Calculated properties

aluminum orthotantalate (space group #115) by DFT (PBEsol) -> lowest optical phonon at the zone centre (negative if imaginary) -59.77 cm⁻¹
germanium(II) sulfide (space group #160) by DFT (PBEsol) -> lowest optical phonon at the zone centre (negative if imaginary) 88.79 cm⁻¹
W2Pt (space group #225), fixed W2Ni cell by DFT-LDA -> lowest optical phonon at the zone centre (negative if imaginary) 202.9 cm⁻¹
Bi2FeScO6 (space group #146) by MACE-MPA-0 (machine-learned potential) -> lowest optical phonon at the zone centre (negative if imaginary) 77.95 cm⁻¹
ordered HgS0.5Te0.5 (space group #156), fixed Cd2STe cell by DFT (PBEsol) -> lowest optical phonon at the zone centre (negative if imaginary) 10.22 cm⁻¹
Ti2Nb3ZrN6 (space group #156) by SevenNet-l3i5 (machine-learned potential) -> lowest optical phonon at the zone centre (negative if imaginary) 66.59 cm⁻¹
HfSi2GeO8 (space group #2) by MACE-MPA-0 (machine-learned potential) -> lowest optical phonon at the zone centre (negative if imaginary) 100.4 cm⁻¹
ordered Cd0.5Hg0.5Te (space group #156) by Stillinger-Weber (force field) -> lowest optical phonon at the zone centre (negative if imaginary) 45.36 cm⁻¹
LaGaAl2Sb4 (space group #8) by PET-MAD-S 1.6 (machine-learned potential) -> lowest optical phonon at the zone centre (negative if imaginary) 41.04 cm⁻¹
HfAl (space group #123), fixed TiAl cell by r2SCAN meta-GGA -> lowest optical phonon at the zone centre (negative if imaginary) 279.6 cm⁻¹
bismuth oxyselenide (space group #139) by DFT-LDA -> lowest optical phonon at the zone centre (negative if imaginary) 42.58 cm⁻¹
1T-niobium(IV) telluride (space group #164), under +1.12% shear between [1-100] and [0001] by optB88-vdW -> lowest optical phonon at the zone centre (negative if imaginary) 106.5 cm⁻¹
magnesium hafnate (space group #161) by DFT (PBEsol) -> lowest optical phonon at the zone centre (negative if imaginary) 158.0 cm⁻¹, mean electronic relative permittivity 4.100, long-wavelength refractive index (mean over directions) 2.025, birefringence (extraordinary less ordinary index) -0.023
digallium pentatelluride (space group #87) by DFT (PBEsol) -> lowest optical phonon at the zone centre (negative if imaginary) 60.73 cm⁻¹
RuIr2NiSi8 (space group Cm) by PET-OMat-S (machine-learned potential) -> lowest optical phonon at the zone centre (negative if imaginary) 72.93 cm⁻¹
In3AlGa2P6 (space group P31m) by DFT (PBEsol) -> lowest optical phonon at the zone centre (negative if imaginary) 62.62 cm⁻¹
BeZnO2 (space group P3m1), -1.5% biaxial strain in the (0001) plane by DFT (PBE) -> lowest optical phonon at the zone centre (negative if imaginary) 174.9 cm⁻¹, mean electronic relative permittivity 3.884, long-wavelength refractive index (mean over directions) 1.971, birefringence (extraordinary less ordinary index) 0.071
Y2ScNb (space group Pmm2) by PET-OMat-S (machine-learned potential) -> lowest optical phonon at the zone centre (negative if imaginary) 70.58 cm⁻¹
wurtzite AlAs (space group P63mc) by DFT-LDA -> lowest optical phonon at the zone centre (negative if imaginary) 69.07 cm⁻¹
molybdenum(IV) selenide, two-dimensional structure, fixed MoS2 cell by DFT (PBE) -> lowest optical phonon at the zone centre (negative if imaginary) 165.3 cm⁻¹
low quartz (silicon(IV) oxide), +2% (0001) biaxial strain by DFT (PBE) -> lowest optical phonon at the zone centre (negative if imaginary) 95.82 cm⁻¹
gallium monoarsenide (space group #107), P = 1.5 GPa by optB88-vdW -> lowest optical phonon at the zone centre (negative if imaginary) 142.0 cm⁻¹
InBP2 (space group #115) by DFT (PBE) -> lowest optical phonon at the zone centre (negative if imaginary) 117.0 cm⁻¹
ordered Sc0.25Ga0.5Al0.25N (space group #111) by DFT (PBE) -> lowest optical phonon at the zone centre (negative if imaginary) 180.2 cm⁻¹
ordered Sn0.375Si0.625 (space group #156) by PET-OMAD-S (machine-learned potential) -> lowest optical phonon at the zone centre (negative if imaginary) 41.43 cm⁻¹
Sn4C3Ge (space group P-4m2) by PET-OMAD-S (machine-learned potential) -> lowest optical phonon at the zone centre (negative if imaginary) 65.14 cm⁻¹
CuAu-I ordered In0.5Ga0.5As, [110] axis strained uniaxially by +3% by DFT (PBE) -> lowest optical phonon at the zone centre (negative if imaginary) 59.31 cm⁻¹
Pb3CdS4 (space group #47) by DFT (PBE) -> lowest optical phonon at the zone centre (negative if imaginary) -54.83 cm⁻¹
InAl2As3 (space group P3m1), +2.4% uniaxial strain along [0001] by r2SCAN meta-GGA -> lowest optical phonon at the zone centre (negative if imaginary) 52.96 cm⁻¹
ordered AlP0.5Sb0.5 (space group #115), [100] axis strained uniaxially by -2.4% by PBE+D3 -> lowest optical phonon at the zone centre (negative if imaginary) 92.61 cm⁻¹
SnPbSi6 (space group #160) by MACE-MPA-0 (machine-learned potential) -> lowest optical phonon at the zone centre (negative if imaginary) 62.09 cm⁻¹
anhydrous calcium sulfate (space group #216) by MACE-MPA-0+D3(BJ) (machine-learned potential) -> lowest optical phonon at the zone centre (negative if imaginary) -66.11 cm⁻¹